Simulation summary

## P-4m2 InAlP₂ doped with 3.4×10^20 cm^-3 C on P sites (1.56% substitution), non-SOC calculation, ordered alloy host at its undoped r2SCAN lattice constants, periodic neutral impurity array
DFT (r2SCAN) results
remark: not checked against measurements
energy of the conduction valley at 0.21 along Γ→Z above the CBM, undoped host: 0.134 eV
Δ(E_valley − E_CBM) on doping for the conduction valley at fraction 0.21 from Γ toward Z: -0.018 eV
E_R − E_c in the undoped host: 0.267 eV
Δ(E_R − E_CBM) of the conduction valley at R on doping: -0.017 eV

## P-4m2 phase of InAlP₂ with carbon substituted for 3.12% of its indium atoms (3.4×10²⁰ dopants per cm³), ordered-alloy crystal, periodically repeated neutral dopant, fixed undoped r2SCAN cell, mirror-only (m) site, no spin–orbit coupling
LAK on r2SCAN geometries results
remark: not checked against measurements; another form is close in energy, and other methods may prefer it
energy of the conduction valley at 0.21 along Γ→Z above the CBM, undoped host: 0.137 eV
Δ(E_valley − E_CBM) on doping for the conduction valley at fraction 0.21 from Γ toward Z: -0.041 eV
E_R − E_c in the undoped host: 0.323 eV
Δ(E_R − E_CBM) of the conduction valley at R on doping: 0.024 eV